Calculated properties

* V4Ir6AlIn (I4/mmm): DFT-r2SCAN (remark: doubtful: the cell and its end members may not have kept one structure) mixing energy relative to V2Ir3Al and V2Ir3In in the P4/mmm structure 36.01 meV/atom